First-principles data

[PBEsol] SeSn3Te2 [P-3m1, trigonal], using the Ge3SeTe2 cell parameters: bulk modulus = 97 GPa